## trigonal magnesium antimonide, +1.6% uniaxial deformation along [0001], cell otherwise fixed
PET-OMat-S (machine-learned potential) results
lowest optical phonon frequency at Γ (imaginary shown as negative): 70.11 1/cm